First-principles data

a Ge vacancy near the SiO2/relaxed Si0.25Ge0.75(001) interface (z = 3.3 Å into Si0.25Ge0.75, with z = 0 at interface 2, site surrounded by 3 Ge and 1 Si nearest neighbours) was studied in HSE06 (remark: one site in one model; the defect moves or rebonds away from this site; a nearby site is lower; a lower state of another sort isn't counted; its rebonding leaves an atom further out short of a bond; not converged with the cell's size; this method missed its lab check), where its trap energy E_T − E_V for the -2/-4 transition, with respect to the Si0.25Ge0.75 valence band equals 0.81 eV, its (-2/-4) charge transition level below the CBM of Si0.25Ge0.75 equals 0.02 eV, its E_t − E_v (-2/-4), a-SiO2 equals 5.19 eV and its conduction band minimum of amorphous SiO2 minus the (-2/-4) charge transition level equals 2.28 eV.